According to DFT-r2SCAN, a Ca2HgGa(011) slab (space group Pmc2_1) has an adsorption energy of whole NH3 in r2SCAN of -0.84 eV.

According to DFT-r2SCAN, a LaCuGeN(001) slab (space group P4/nmm) has an adsorption energy of whole NH3 in r2SCAN of -0.67 eV.

According to DFT-r2SCAN, a Sr2CaAs4(010) slab (space group Fdd2) has an adsorption energy of whole NH3 in r2SCAN of -0.82 eV.

At the DFT-r2SCAN level, a Sr5ZnSn2N2(001) slab (space group P4/mmm) shows an adsorption energy of whole NH3 in r2SCAN of -0.62 eV.

At the DFT-r2SCAN level, a Sc2SnO(210) slab (space group Pnma) shows an adsorption energy of whole NH3 in r2SCAN of -1.15 eV.

At the DFT-r2SCAN level, a CoNiB2(210) slab (space group P2_1/m) shows an adsorption energy of whole NH3 in r2SCAN of -1.00 eV.

At the DFT-r2SCAN level, an YCu6Ga6(001) slab (space group Immm) shows an adsorption energy of whole NH3 in r2SCAN of -1.11 eV.

At the DFT-r2SCAN level, a Be2Al3As3Te2(11-20) slab (space group R3m) shows an adsorption energy of whole NH3 in r2SCAN of -1.82 eV.